Simulation summary

Within MACE-MPA-0 (machine-learned potential), GeCSi14 [Pm] is found to have a polycrystalline P-wave velocity of 7.325 km s⁻¹, an aggregate shear-wave velocity VS of 4.183 km s⁻¹ and a θD from elastic constants of 516.2 K.
Within LDA, TiGeSi(001) [C2/c] (4.3 Å film) is found to have a DOS near EF (about ±0.2 eV) of 0.783 states/eV per atom.
AuCd-type PtMo(100) (11.3 Å film) was studied in PBE, where its vacuum work function equals 5.06 eV.
The neutral tin self-interstitial in SnCdPt2 [P-6m2] (32-atom cell) was studied in PBE, where its DOS near EF (about ±0.4 eV) equals 0.362 states/eV per atom.
A neutral niobium-on-tungsten antisite in CrWNb2N2 [P4mm] (24-atom cell) was studied in PBE, where its DOS near EF (about ±0.4 eV) equals 0.361 states/eV per atom.
NiPt2Pd3SiGe2 [Pm] was studied in r2SCAN, where its mean separation ⟨d⟩ between germanium and its 9 closest neighbors equals 2.578 Å and its mean separation ⟨d⟩ between silicon and its 9 closest neighbors equals 2.530 Å.
Within PBE+D3(BJ), a sheet of SnMoS2Se2 [Cm] (1 layer) is found to have an enthalpy of formation of -0.26 eV per atom.
Within rev-vdW-DF2, GeBi2S2Te2 [R3m] is found to have a reciprocal of the direction-averaged inverse hole effective mass of 0.622 m_0.
CdLi4Na2Cl8 [I4/mmm] was studied in PBEsol+D3(BJ) (remark: doubtful: the cell and its end members may not have kept one structure), where its energy of mixing ΔE_mix (reference states: Na6CdCl8 and Li6CdCl8, both in space group Fm-3m) equals 26.46 meV/atom.
NaLi3H8O4Cl4 [C2/m] was studied in PBE, where its aggregate shear-wave velocity VS equals 2.676 km s⁻¹ and its θD from elastic constants equals 383.4 K.
Within PBE, the neutral sulfur self-interstitial in pyrite-type CuS2 (24-atom cell) is found to have a DOS near EF (about ±0.4 eV) of 0.430 states/eV per atom.
Within revPBE, HgCdSSe(11-20) [P3m1] (8.4 Å film) is found to have an ionization potential of 5.59 eV.